Simulation summary

Bi2 O2 Se3 Sr2 [#12], (010) face, 8.1 Å film
functional: rev-vdW-DF2
remark: doubtful: it includes the strain energy of another functional's geometry
surface energy: 0.67 J/m²

calcium yttrium oxide CaY2O2 [#139], (100) face, 9.7 Å film
functional: SevenNet-0 (machine-learned potential)
surface energy: 0.54 J/m²

Ir-Pt compound Ir3Pt [#123], (110) face, 9.6 Å film
functional: LDA
remark: doubtful: it includes the strain energy of another functional's geometry
surface energy: 3.17 J/m²

Ca-Hg-Sn compound CaHgSn [#186], (10-10) face, 12.5 Å film
functional: HSE06
remark: doubtful: it includes the strain energy of another functional's geometry
surface energy: 0.95 J/m²

scandium indium aluminum nitride Sc2InAlN4 [#123], (110) face, 11.1 Å film
functional: HSE06
surface energy: 0.96 J/m²

Nb4SnC2S [P-6m2], (11-20) surface, 4.9 Å film
functional: r²SCAN
surface energy: 2.00 J/m²

C2 Hf4 N3 Ti1 [#71], (001) face, 7.9 Å film
functional: r²SCAN
surface energy: 4.13 J/m²

cesium zinc indium chloride CsZnInCl6 [#149], (11-20) face, 12.9 Å film
functional: r²SCAN+SOC
remark: doubtful: it includes the strain energy of another functional's geometry
surface energy: 0.12 J/m²